First-principles data

When trigonal NiCu3Ag2 (space group P-3m1, no. 164) (uniaxial ε_[0001] = +2%, ε_⊥ = 0) is calculated with optB88-vdW, the density of states within about 0.2 eV of the Fermi level is 0.485 states/eV per atom, the energy relative to the unstrained cell is 3.408 meV/atom and the uniaxial stress, positive in tension is 3.568 GPa.